[transition-state theory on r2SCAN+rVV10] one Si atom + pristine 1L-WS2 (1H phase, no substrate) (remark: not checked against measurements; bonds of the sheet break open; the atom probably desorbs more easily than it passes; assumes that the spin changes freely; rough, by a factor of ten or more; no tunnelling): log10 of the rate of crossing the barrier through the sheet in s⁻¹ (from where it lands, 25 °C) = -44.4, log10 of the prefactor for crossing the barrier through the sheet in s⁻¹ (from where it lands, 25 °C) = 11.0, log10 of the rate of crossing the barrier through the sheet in s⁻¹ (from where it lands, 400 °C) = -13.4, log10 of the prefactor for crossing the barrier through the sheet in s⁻¹ (from where it lands, 400 °C) = 11.2
[transition-state theory on HSE06-D3(BJ) on r2SCAN+rVV10 geometries] one Si atom on a suspended h-BN monolayer with a B-centred tetravacancy (the B and its three nearest neighbours removed) (remark: not checked against measurements; bonds of the sheet break open; only between two bound sites, not for getting free; leaving the opening costs more; rough, by a factor of ten or more; no tunnelling): log10 of the rate of crossing the barrier through the sheet in s⁻¹ (from where it lands, 25 °C) = -14.9, log10 of the rate of crossing the barrier through the sheet in s⁻¹ (from where it lands, 400 °C) = 0.5
[transition-state theory on HSE06-D3(BJ) on r2SCAN+rVV10 geometries] one Cl atom on free-standing monolayer 1H-WS2 with one S vacancy in the upper face (remark: not checked against measurements; bonds of the sheet break open; the atom probably desorbs more easily than it passes; rough, by a factor of ten or more; no tunnelling): log10 of the rate of crossing the barrier through the sheet in s⁻¹ (from where it lands from above, 25 °C) = -125.2, log10 of the rate of crossing the barrier through the sheet in s⁻¹ (from where it lands from above, 400 °C) = -48.3
[transition-state theory on HSE06-D3(BJ) on r2SCAN+rVV10 geometries] single N2 molecule on a pristine free-standing InSe monolayer (remark: not checked against measurements; bonds of the sheet break open; rough, by a factor of ten or more; no tunnelling): log10 of the rate of crossing the barrier through the sheet in s⁻¹ (per opening, from the gas at 1 bar, 25 °C) = -55.2, log10 of the rate of crossing the barrier through the sheet in s⁻¹ (per opening, from the gas at 1 bar, 400 °C) = -21.3
[transition-state theory on HSE06-D3(BJ) on r2SCAN+rVV10 geometries] one He atom on free-standing monolayer 1H-MoTe2 with one Te vacancy in the upper face (remark: not checked against measurements; rough, by a factor of ten or more; no tunnelling): log10 of the rate of crossing the barrier through the sheet in s⁻¹ (per opening, from the gas at 1 bar, 25 °C) = -54.7, log10 of the rate of crossing the barrier through the sheet in s⁻¹ (per opening, from the gas at 1 bar, 400 °C) = -20.5
[transition-state theory on rev-vdW-DF2 on r2SCAN+rVV10 geometries] one N atom on free-standing monolayer 1H-WS2 with a double S vacancy spanning both faces at minimum separation (remark: not checked against measurements; bonds of the sheet break open; only between two bound sites, not for getting free; leaving the opening costs more; rough, by a factor of ten or more; no tunnelling): log10 of the rate of crossing the barrier through the sheet in s⁻¹ (from where it lands, 25 °C) = 6.9, log10 of the rate of crossing the barrier through the sheet in s⁻¹ (from where it lands, 400 °C) = 10.4
[transition-state theory on RPBE-D3(0) on r2SCAN+rVV10 geometries] single O2 molecule on unsupported monolayer h-BN with a naphthalene-shaped ten-atom nanopore whose 8 edge atoms are singly H-passivated, relaxed defect asymmetric between its two sides, one designated the upper (remark: not checked against measurements; the molecule can also react with the sheet; rough, by a factor of ten or more; no tunnelling): log10 of the rate of crossing the barrier through the sheet in s⁻¹ (per opening, from the gas at 1 bar, 25 °C) = 7.1, log10 of the rate of crossing the barrier through the sheet in s⁻¹ (per opening, from the gas at 1 bar, 400 °C) = 6.9
[transition-state theory on rev-vdW-DF2 on r2SCAN+rVV10 geometries] one C atom on free-standing monolayer 1H-MoS2 with one S vacancy in the upper face (remark: not checked against measurements; bonds of the sheet break open; new bonds form within the sheet; a lower site may be missing; only between two bound sites, not for getting free; rough, by a factor of ten or more; no tunnelling): log10 of the rate of crossing the barrier through the sheet in s⁻¹ (from where it lands from above, 25 °C) = -59.9, log10 of the rate of crossing the barrier through the sheet in s⁻¹ (from where it lands from above, 400 °C) = -19.2